DFT results

LAK with a full core hole on r²SCAN geometries predicts that an O atom (neighbours Ga at 2.03 Å (which has 5 O), In at 2.04 Å (4 O), In at 2.22 Å (6 O); 2.34 Å from the defect) at an O vacancy (charge +2; the missing O was bonded to 2 In and 1 Ga; nearest metals In at 2.3 Å, In at 2.5 Å, Ga at 3.0 Å, In at 3.2 Å and Ga at 3.4 Å) in InGaZnO4 in the amorphous phase (1 eV broadening, energies calibrated against the measured ZnO peak) (remark: such values missed their lab check; a learned potential made the glass) has an onset energy of the oxygen K-edge NEXAFS spectrum at the 0.25 Mb level of 531.13 eV, an absorption-weighted mean photon energy ⟨E⟩ at the O K edge from 528 to 548 eV of 538.21 eV, an E_peak (O K-edge XAS, peak 1 of 5) of 532.3 eV, a hν at the 2nd of 5 O K-edge absorption maxima of 534.0 eV, a hν at O K-edge XAS peak 3 of 5 of 537.5 eV and an E_peak (O K-edge XAS, peak 4 of 5) of 539.2 eV. r²SCAN with half a core hole predicts that an O atom (neighbours Ga at 1.88 Å (which has 4 O), In at 2.22 Å (6 O), Zn at 2.28 Å (5 O), In at 2.35 Å (6 O)) in amorphous In-Ga-Zn-O (In:Ga:Zn = 4:1:1) (non-defective cell, melt-quench realization 3, spectrum broadened by 1 eV, photon energies calibrated using the experimental ZnO peak) (remark: such values missed their lab check; a learned potential made the glass) has an onset energy of the oxygen K-edge NEXAFS spectrum at the 0.25 Mb level of 531.69 eV, an absorption-weighted mean photon energy ⟨E⟩ at the O K edge from 528 to 548 eV of 538.09 eV, an E_peak (O K-edge XAS, peak 1 of 3) of 534.2 eV, a hν at the 2nd of 3 O K-edge absorption maxima of 537.0 eV and a hν at O K-edge XAS peak 3 of 3 of 542.0 eV. r²SCAN with half a core hole gives an O atom (neighbours Zn at 1.95 Å (which has 4 O), Zn at 1.95 Å (4 O), In at 2.12 Å (5 O), Zn at 2.14 Å (5 O)) in amorphous In-Ga-Zn-O (In:Ga:Zn = 5:1:6) (non-defective cell, melt-quench realization 4, spectrum broadened by 1 eV, photon energies calibrated using the experimental ZnO peak) (remark: such values missed their lab check; a learned potential made the glass) an onset energy of the oxygen K-edge NEXAFS spectrum at the 0.25 Mb level of 531.47 eV, an absorption-weighted mean photon energy ⟨E⟩ at the O K edge from 528 to 548 eV of 538.98 eV, an E_peak (O K-edge XAS, peak 1 of 2) of 534.4 eV and a hν at the 2nd of 2 O K-edge absorption maxima of 543.6 eV. LAK with a full core hole on r²SCAN geometries gives an O atom (neighbours In at 2.02 Å (which has 4 O), In at 2.04 Å (5 O), In at 2.27 Å (6 O)) in a-InZnO (In:Zn = 1:1) (non-defective cell, melt-quench realization 2, spectrum broadened by 1 eV, photon energies calibrated using the experimental ZnO peak) (remark: such values missed their lab check; a learned potential made the glass) an onset energy of the oxygen K-edge NEXAFS spectrum at the 0.25 Mb level of 530.71 eV, an absorption-weighted mean photon energy ⟨E⟩ at the O K edge from 528 to 548 eV of 538.18 eV, an E_peak (O K-edge XAS, peak 1 of 4) of 532.4 eV, a hν at the 2nd of 4 O K-edge absorption maxima of 536.9 eV, a hν at O K-edge XAS peak 3 of 4 of 539.0 eV and an E_peak (O K-edge XAS, peak 4 of 4) of 546.2 eV.